Computed values

crystal & symmetry & system & method & remark & result \\
\hline
vacancy-ordered double perovskite Rb2PdCl6 (110) & Fm-3m, #225 & terminated by 2 Cl, with Rb2PdCl2 beneath, from the bulk band edges & r²SCAN+rVV10 & - & conduction band minimum below the vacuum level 6.2 eV \\
B8 MgTe & - & Al-on-Mg substitution & r²SCAN+rVV10 with HSE06 band edges & further charges may be stable & unpaired-electron count n_unp at a net charge of +1 0.00; unpaired-electron count n_unp at a net charge of 0 1 \\
PdGeS3 & C2/m, #12 & H interstitial, at the chemical potential limit most favorable to the defect & r²SCAN+rVV10 with HSE06 band edges & - & ΔHf (EF = E_VBM + Eg/2) 1.08 eV \\
olivine-type Mg2SiS4 & - & Sm-on-Mg substitution, growth environment most conducive to this defect, lattice site 4c (0.23, 0.25, 0.49) & r²SCAN with HSE06 band edges & - & ΔHf (EF = E_VBM + Eg/2) 0.62 eV \\